compound, space group, system, functional, remark, result
OsAl, Pm-3m, W on Os's site, r²SCAN, not checked against measurements; may not be converged with the cell's size, heat of solution of tungsten (references: bulk W and bulk Os) 1.18 eV
nickel disilicide, Fm-3m, "Mo_Ni, chemical potentials bounded by the elemental phases or spontaneous vacancy formation, competing compounds not considered", r²SCAN, not checked against measurements, "Mo impurity formation energy in the Ni-rich limit, referenced to bulk Mo 0.86 eV; Mo impurity formation energy in the Si-rich limit, referenced to bulk Mo 0.52 eV"
molybdenum phosphide, P-6m2, "Ge_P, chemical potentials bounded by the elemental phases or spontaneous vacancy formation, competing compounds not considered", r²SCAN, not checked against measurements, "Ge impurity formation energy in the Mo-rich limit, referenced to bulk Ge -0.07 eV; Ge impurity formation energy in the P-rich limit, referenced to bulk Ge 1.34 eV"
RhSi, Pnma, interstitial Ti, optB86b-vdW on r²SCAN geometries, not checked against measurements, E_sol(Ti) vs. bulk Ti 2.52 eV